Computed values

monoclinic Mg5Pd6Sn (P2/m), Pd-site Zn (next to 7 Mg, 6 Pd and 1 Sn), substitution level 1/12 by optB86b-vdW => N(E) within ~0.4 eV of E_F 0.357 states/eV per atom
monoclinic MoAs2 (P2_1) by DFT (LDA) => N(E) within ~0.4 eV of E_F 0.274 states/eV per atom
La4GaSn3 (Pmm2) by DFT-PBEsol => N(E) within ~0.4 eV of E_F 0.863 states/eV per atom
orthorhombic NbRhNi2 (Pmmn) by r²SCAN+rVV10 => N(E) within ~0.4 eV of E_F 0.614 states/eV per atom
hexagonal Sc5Si3 (P6_3/mcm), Sc-site Sb (15-fold site), substitution level 1/20 by DFT-PBEsol => N(E) within ~0.4 eV of E_F 0.680 states/eV per atom
rhombohedral Hf2Nb2TiC5 (R3m) by vdW-DF2 => N(E) within ~0.4 eV of E_F 0.295 states/eV per atom
Zr3Mo3N4 (R32), W substituting for Zr, 1 in 12 by r²SCAN+SOC => N(E) within ~0.4 eV of E_F 0.509 states/eV per atom
trigonal Cs2TaCl6 (P-3m1) by MS1 => N(E) within ~0.4 eV of E_F 0.843 states/eV per atom
tetragonal CoAl5 (I4/mcm), neutral Al on the Co site, calculated in a cell of 24 atoms by DFT (LDA) => N(E) within ~0.4 eV of E_F 0.347 states/eV per atom
tetragonal TaZn3 (P4/mmm) by DFT-PBEsol => N(E) within ~0.4 eV of E_F 0.264 states/eV per atom
hexagonal GdNiGa (P-62m) by DFT-PBEsol => N(E) within ~0.4 eV of E_F 0.712 states/eV per atom, spin polarisation near the Fermi level -1.22 %, maximum spin magnetic moment on a single atom 6.808 μ_B
cubic Mg7TiH16 (Fm-3m), neutral native Ti interstitial, calculated in a cell of 24 atoms by BLYP => N(E) within ~0.4 eV of E_F 0.144 states/eV per atom, cell spin magnetic moment 0.515 μ_B, maximum spin magnetic moment on a single atom 0.353 μ_B
SrRuP (P4/nmm) by DFT-HSE06 => N(E) within ~0.4 eV of E_F 0.393 states/eV per atom
tetragonal Sc3Ru2Au (P4/mmm) by DFT-r2SCAN => N(E) within ~0.4 eV of E_F 0.402 states/eV per atom
monoclinic Cr5S8 (C2/m), S-site Se (site 2 of 3), substitution level 1/16 by DFT (LDA) (remark: not the ground state) => N(E) within ~0.4 eV of E_F 0.430 states/eV per atom, spin polarisation near the Fermi level 90.70 %, cell spin magnetic moment 27.99 μ_B, maximum spin magnetic moment on a single atom 3.270 μ_B
orthorhombic Mg3La4 (Cmmm), neutral vacancy on the Mg sublattice (site 2 of 2), calculated in a cell of 28 atoms by DFT-HSE06 => N(E) within ~0.4 eV of E_F 1.145 states/eV per atom